Formula, Symmetry, Case, Theory, Surface energy γ [J/m^2]
SnGe₉, No. 82, (301) facet, r2SCAN+rVV10, 1.22
Zr₂PO₂, No. 164, (011̄2) facet, DFT (r2SCAN), 0.88
V₂Hf, No. 194, (112̄0) facet, DFT (r2SCAN), 2.11
PbAl₃CdAs₅, No. 1, (102̄) facet, DFT (r2SCAN), 0.71
Al₇P₅Se₃, No. 156, (101̄0) facet, r2SCAN+rVV10, 0.89
TlMg3Zn8Te12, P1, (1-10) surface, DFT (r2SCAN), 0.27
WScBaKO₆, No. 216, (210) facet, DFT (r2SCAN), 1.25
NiMgY₂O₆, No. 14, "(100) facet, spin-paired calculation", DFT (r2SCAN), 1.68